First-principles data

At the PBE0-D3(BJ)//ωB97X-D3(BJ) level, the gas-phase protolysis SiH2Cl2 + HI → SiH2ClI + HCl shows a reaction enthalpy at 298 K of 12.7 kJ/mol.